Calculated properties

formula; space group; system; theory; result
TiNb4; C2/m; -; optB88-vdW; density of states within about 0.2 eV of the Fermi level 1.536 states/eV per atom
Mg8Cu2AlZn; No. 89; +0.5% uniaxial strain along [001]; r²SCAN+D3(BJ); volume 18.5 Å³ per atom
Zr2VN3; No. 38; -; PBEsol; energy of formation -1.35 eV per atom
Sn2GeSi5; P3m1; +1.6% biaxial strain in the (0001) plane; PBEsol; volume 24.3 Å³ per atom